At the r²SCAN level, Nd5Fe2B6 in R-3m shows a modulus of elasticity in shear of 60.7 GPa, a Young's modulus of 144 GPa, a Poisson's ratio (μ) of 0.19, a crystallographic density Dx of 6.96 g/cm3, a bulk modulus (K) of 68.7 GPa and a universal elastic anisotropy index of 1.3.

According to r²SCAN, orthorhombic lithium selenoindate has an electronic band gap at the r2SCAN level without SOC of 2.21 eV. When LiInSe2 (Pna21) is measured, the band gap is 2.86 eV.

According to r²SCAN, SrIrZn2Ga in P4/mmm, tetragonal has a Ga 4p electron count per atom (filled states) of 2.8 and an occupied Ga 4p band centre relative to EF of -3.05 eV.

According to r²SCAN, sodium iron arsenide in P4/nmm, tetragonal has a magnetization M of 0.0 μ_B/atom.

At the r²SCAN level, Ti3Fe3Ge2Si in P-62m, hexagonal shows a Ge 4p electron count per atom (filled states) of 3.2, an occupied Ge 4p band centre relative to EF of -3.47 eV, a Si 3p electron count per atom (filled states) of 3.2 and an occupied Si 3p band centre relative to EF of -3.92 eV.

At the r²SCAN level, ordered Mg0.5Zn1.5Ir in Cmmm, orthorhombic shows an unscreened free-carrier plasma energy ħω_p of 5.24 eV, an unscreened plasma energy (minimum over polarisation directions) of 4.57 eV, a lowest plasmon frequency of 17.71 eV, a negative of the ratio of the real to the imaginary part of the permittivity at 633 nm of 0.06, an absorptance averaged over the solar spectrum in the opaque limit of 44 % and a T_lum (film thickness 10 nm) of 27 %.

At the r²SCAN level, La2CuGa3Al4 in P-4m2 shows a reflectance at 450 nm of 57 %, a reflectance at 550 nm of 58 %, a reflectance at 633 nm of 60 % and a reflectance at 650 nm of 60 %.

At the r²SCAN level, Fe2Ni9Zn in P4/mmm, tetragonal shows a DOS at EF of 0.46 per eV per atom.

At the r2SCAN+rVV10 level, TiGeSe3 in Pnma, orthorhombic shows a first-order pressure coefficient of the electronic gap of -16.0 meV/GPa, a calculated derivative of the band gap with respect to ln V of 0.39 eV, a calculated dE_g^dir/d ln V of 0.36 eV and a bulk modulus (K) of 24.7 GPa.

At the r²SCAN level, Nb5Ag in Cmmm shows an average Bader volume of Nb of 17.4 Å³ and an average Bader volume of Ag of 19.9 Å³.

At the r²SCAN level, Ra2InZrO6 in Fm-3m shows a size of the spin moment per oxygen atom with spin-orbit interaction included of 0.17 μ_B and a net spin magnetic moment including spin–orbit interaction of 0.99 μB per formula unit.

According to r²SCAN, Y4CO3 in P2/c, monoclinic has a reflectance dip wavelength of 510 nm and a minimum reflectance of the dip of 7 %.